DFT results

| crystal | symmetry | case | method | result |
|---|---|---|---|---|
| Zr4WGe3 | I4/mcm, no. 140 | - | PET-OMat-S (machine-learned potential) | volume 18.6 Å³ per atom |
| Ag2HgBr2I2 | P2 | neutral Ag vacancy (site 1 of 2), 28-atom cell | HSE06 | theoretical widest gap near the Fermi level 2.299 eV; theoretical gap between filled and empty levels 0.000 eV |